Calculated properties

WCu [R-3m] by SevenNet-0 (machine-learned potential) → average volume per atom 15 Å³ per atom
orthorhombic ordered Ta0.5Nb0.5As0.5P0.5 [#25], -1.5% biaxial strain in the (001) plane by r²SCAN → energy difference ΔE with respect to the unstrained lattice 9.144 meV/atom, average in-plane stress (σxx + σyy)/2 (tensile > 0) -5.701 GPa
ε-FeSi [P213], +2% biaxial strain in the (111) plane, other dimensions held by LDA → energy difference ΔE with respect to the unstrained lattice 15.07 meV/atom, average in-plane stress (σxx + σyy)/2 (tensile > 0) 10.95 GPa
BiVO3 [R3m] by PBE → density of states within about 0.2 eV of the Fermi energy 0.583 states/eV per atom, near-EF spin polarization 97.93 %, highest spin moment of any atom 1.439 Bohr magnetons
trigonal ordered Ga1.5Al0.5AsBi [#156] by PET-MAD-S 1.6 (machine-learned potential) → B0 52 GPa
orthorhombic SnPbGeSi [#25], -3% biaxial strain in the (001) plane by PET-OMAD-S (machine-learned potential) → energy difference ΔE with respect to the unstrained lattice 11.46 meV/atom, average in-plane stress (σxx + σyy)/2 (tensile > 0) -2.178 GPa
rhombohedral ordered Ga0.5Al0.5Sb [#160], +1% biaxial strain in the (0001) plane by LDA → lowest Γ-point phonon frequency excluding acoustic modes (imaginary reported as negative) 46.96 cm^-1
hexagonal Cs3Mn2ZnF9 [#194] by PBE+U → highest spin moment of any atom 4.670 Bohr magnetons
orthorhombic TiZrGe [#63] by r²SCAN → average volume per atom 18 Å³ per atom
tetragonal ordered Sn0.0625Ge0.0625Si0.875 [#111] by PBEsol → theoretical energy gap 0.2 eV
orthorhombic Ga3Sb2As [#44] by PBE+D3(BJ) → B0 55 GPa
orthorhombic ordered BaZr0.5Ti0.5O3 [#38] by GLLB-SC → effective mass of electrons 2.90 m_e